Calculated properties

## IrV₂Ti₂ (#139)
MACE-MPA-0 (machine-learned potential) results
isotropic shear modulus μ (Hill approximation): 66.25 GPa
E_Hill: 177.3 GPa
c11: 255.1 GPa
c12: 111.9 GPa
c13: 141.9 GPa
c33: 387.4 GPa